Task: estimate the scalar-relativistic PBE0 result for a single gas-phase pair of neutral Mo and Ba atoms (lowest-lying state found, measured from the free-atom dissociation limit) (remark: not checked against measurements).
Answer: interaction energy (2.4 Å apart) 0.082 eV and interaction energy (2.6 Å apart) -0.200 eV

Task: estimate the scalar-relativistic LDA result for a single gas-phase pair of neutral Mn and Pt atoms (lowest-lying state found, measured from the free-atom dissociation limit) (remark: not checked against measurements).
Answer: interaction energy (0.3 Å apart) 10675.7 eV, interaction energy (0.35 Å apart) 7078.9 eV, interaction energy (0.4 Å apart) 4798.9 eV, interaction energy (0.45 Å apart) 3358.3 eV, interaction energy (0.5 Å apart) 2416.8 eV and interaction energy (0.6 Å apart) 1310.4 eV

Task: estimate the scalar-relativistic PBE0 result for a single gas-phase pair of neutral Se and Sr atoms (lowest-lying state found, measured from the free-atom dissociation limit) (remark: not checked against measurements).
Answer: interaction energy (2.2 Å apart) -2.089 eV and interaction energy (2.4 Å apart) -3.100 eV

Task: estimate the scalar-relativistic CCSD(T) result for a single gas-phase pair of neutral Nb and I atoms (lowest-lying state found, measured from the free-atom dissociation limit) (remark: not checked against measurements).
Answer: interaction energy (1.4 Å apart) 56.81 eV, interaction energy (1.5 Å apart) 37.60 eV, interaction energy (1.6 Å apart) 24.26 eV, interaction energy (1.8 Å apart) 8.913 eV, interaction energy (2 Å apart) 1.840 eV and interaction energy (2.2 Å apart) -1.595 eV

Task: estimate the scalar-relativistic Hartree-Fock result for a single gas-phase pair of neutral Ar and Mn atoms (lowest-lying state found, measured from the free-atom dissociation limit) (remark: not checked against measurements).
Answer: interaction energy (1.1 Å apart) 56.47 eV, interaction energy (1.2 Å apart) 40.27 eV, interaction energy (1.3 Å apart) 28.60 eV, interaction energy (1.4 Å apart) 20.45 eV, interaction energy (1.5 Å apart) 14.70 eV and interaction energy (1.6 Å apart) 10.60 eV

Q: What does scalar-relativistic MP2 give for an isolated pair of neutral Ne and La atoms (lowest electronic state found, relative to the separate atoms) (remark: not checked against measurements)?
A: The interaction energy (0.5 Å apart) is 1056.1 eV, the interaction energy (0.6 Å apart) is 619.9 eV, the interaction energy (0.7 Å apart) is 378.4 eV, the interaction energy (0.8 Å apart) is 229.2 eV, the interaction energy (0.9 Å apart) is 140.7 eV and the interaction energy (1 Å apart) is 89.12 eV.

Q: What does scalar-relativistic LDA give for a single gas-phase pair of neutral Ag and Ir atoms (lowest-lying state found, measured from the free-atom dissociation limit) (remark: not checked against measurements; lacks spin-orbit coupling, which matters here)?
A: The interaction energy (1.8 Å apart) is 4.211 eV, the interaction energy (2 Å apart) is -0.414 eV, the interaction energy (2.2 Å apart) is -2.263 eV and the interaction energy (2.4 Å apart) is -2.754 eV.

Task: estimate the scalar-relativistic MP2 result for an isolated pair of neutral He and Cd atoms (lowest electronic state found, relative to the separate atoms) (remark: not checked against measurements).
Answer: interaction energy (2.2 Å apart) 0.516 eV, interaction energy (2.4 Å apart) 0.295 eV, interaction energy (2.6 Å apart) 0.165 eV, interaction energy (2.8 Å apart) 0.088 eV, interaction energy (3 Å apart) 0.045 eV and interaction energy (3.25 Å apart) 0.017 eV

Q: What does scalar-relativistic CCSD(T) give for a single gas-phase pair of neutral F and Ga atoms (lowest-lying state found, measured from the free-atom dissociation limit) (remark: not checked against measurements)?
A: The interaction energy (0.15 Å apart) is 9413.5 eV, the interaction energy (0.2 Å apart) is 5361.8 eV, the interaction energy (0.25 Å apart) is 3397.2 eV, the interaction energy (0.3 Å apart) is 2281.0 eV, the interaction energy (0.35 Å apart) is 1534.7 eV and the interaction energy (0.4 Å apart) is 1057.8 eV.

Task: estimate the scalar-relativistic LDA result for a single gas-phase pair of neutral K and Lu atoms (lowest-lying state found, measured from the free-atom dissociation limit) (remark: not checked against measurements).
Answer: interaction energy (0.7 Å apart) 568.0 eV, interaction energy (0.8 Å apart) 344.6 eV, interaction energy (0.9 Å apart) 213.6 eV, interaction energy (1 Å apart) 137.4 eV, interaction energy (1.1 Å apart) 89.94 eV and interaction energy (1.2 Å apart) 60.31 eV

Q: What does scalar-relativistic MP2 give for an isolated pair of neutral In and La atoms (lowest electronic state found, relative to the separate atoms) (remark: not checked against measurements)?
A: The interaction energy (1.6 Å apart) is 29.63 eV, the interaction energy (1.8 Å apart) is 13.76 eV, the interaction energy (2 Å apart) is 5.810 eV, the interaction energy (2.2 Å apart) is 1.872 eV, the interaction energy (2.4 Å apart) is 0.040 eV and the interaction energy (2.6 Å apart) is -0.899 eV.

Q: What does scalar-relativistic PBE0 give for a single gas-phase pair of neutral Mn and Tc atoms (lowest-lying state found, measured from the free-atom dissociation limit) (remark: not checked against measurements)?
A: The interaction energy (2 Å apart) is -0.415 eV.